Simulation summary

- calcium germanide (CaGe), slab model of the (001) surface, film thickness ~8 Å: DFT-PBE vacuum work function 3.33 eV
- titanium platinum silicide (TiPtSi2) [Pmc2_1, #26], (010)-oriented surface, 9.4 Å thick layer: DFT-PBE vacuum work function 4.76 eV
- hcp ruthenium (11-20) [P6_3/mmc, #194], 4.1 Å thick layer: DFT-PBE vacuum work function 4.44 eV; vs lab value: Ru (P63/mmc): work function 4.73 eV (contact potential difference)
- TiSi (titanium monosilicide), slab model of the (010) surface, thickness ≈ 7 Å, Cu substituted for the outermost Si: DFT-PBEsol (remark: doubtful) vacuum work function 4.08 eV
- Si (silicon), 2D sheet: HSEsol vacuum work function 4.69 eV
- cubic lanthanum dihydride (110), 5.9 Å thick layer: DFT (r2SCAN) vacuum work function 1.62 eV
- B2 ZnAu (110) [Pm-3m, #221], 11.2 Å thick layer: DFT (r2SCAN) vacuum work function 4.89 eV
- V2CP MAX phase (11-20), 6.1 Å thick layer: DFT-PBEsol vacuum work function 4.50 eV